{"compound": "Y3Pd", "space_group": "Pnma", "method": "LDA", "repulsive spin-fluctuation interaction strength μs": 0.75}